Within PBE0-D3(BJ)//ωB97X-D3(BJ), an intermediate of the gas-phase ligand exchange Sc(N(CH3)2)3 + Al(CH3)3 → Sc(N(CH3)2)2(CH3) + Al(N(CH3)2)(CH3)2 (singlet, with both the old and the new bonds) (remark: not checked against measurements) is found to have a relative enthalpy at 298 K (vs. separated reactants) of -194.1 kJ/mol.